| crystal | symmetry | system | theory | remark | top optical phonon [cm-1] |
|---|---|---|---|---|---|
| ZnN2F2 | C2/m | at 1 GPa | vdW-DF2 | without LO-TO splitting | 2420 |
| FrCsAt2 | No. 123 | +1.6% (001) biaxial strain | DFT-r2SCAN | without LO-TO splitting | 49 |
| MgLa2GeO6 | R-3 | - | PET-OMAD-S (machine-learned potential) | without LO-TO splitting | 682 |
| intermetallic PtRh2Zn | No. 65 | - | DFT-r2SCAN | without LO-TO splitting | 241 |
| intermetallic La4NiIn3 | No. 25 | - | MACE-MPA-0 (machine-learned potential) | without LO-TO splitting | 150 |
| Ta2MoSe4Te2 | P3m1 | -1.2% uniaxial strain along [11-20] | rVV10 | without LO-TO splitting | 273 |
| PdAuZn | Cm | -1.5% biaxial strain in the (001) plane | DFT-PBEsol | without LO-TO splitting | 204 |
| Hg2Zn3S2Te3 | No. 160 | +3% shear deformation between [1-100] and [11-20] | Stillinger-Weber (force field) | without LO-TO splitting | 402 |
| sodium lutetium oxide (NaLuO2) | No. 194 | - | r²SCAN+D3(BJ)-ATM | without LO-TO splitting | 524 |
| lutetium indium sulfide (LuInS2) | No. 194 | - | DFT-PBEsol | without LO-TO splitting | 282 |
| Ni5Si | Cmmm | - | DFT-HSE06 | doubtful; without LO-TO splitting | 319 |
| intermetallic Ta2Ni3Ir | No. 166 | same cell size and shape as Ta2CoNi3 | DFT-HSE06 | without LO-TO splitting | 438 |
| Ba3Sc2WO9 | P-3m1 | - | DFT-PBEsol | without LO-TO splitting | 810 |
| intermetallic YScSn | No. 129 | - | MACE-MPA-0 (machine-learned potential) | without LO-TO splitting | 199 |
| Zr5NbC2N4 | P-6m2 | - | DFT-PBEsol | without LO-TO splitting | 687 |
| Sc2AsPSe8 | No. 1 | - | r²SCAN+D3(BJ) | without LO-TO splitting | 426 |
| gold bismuth oxide (AuBi3O6) | No. 10 | - | DFT-PBEsol | without LO-TO splitting | 595 |
| B5N2P2As | No. 119 | uniaxial [001] strain of -3% | DFT-PBEsol | without LO-TO splitting | 928 |
| RbCdPBr3Cl3 | No. 1 | - | PET-OMAD-S (machine-learned potential) | without LO-TO splitting | 398 |
| copper arsenide (Cu3As) | No. 221 | - | rev-vdW-DF2 | without LO-TO splitting | 316 |
| intermetallic Ta5Pt | No. 12 | (100)-plane biaxial strain: +1.5%, cell clamped out of plane | SevenNet-0 (machine-learned potential) | without LO-TO splitting | 126 |
| potassium niobium chloride (KNbCl6) | No. 148 | external pressure of 8 GPa | DFT-r2SCAN | without LO-TO splitting | 406 |
| AlB2-type ZrB2 | - | - | vdW-DF-cx | without LO-TO splitting | 781 |
| barium strontium oxide (BaSr3O4) | No. 221 | (001)-plane biaxial strain: +2%, cell clamped out of plane | LDA+SOC | without LO-TO splitting | 303 |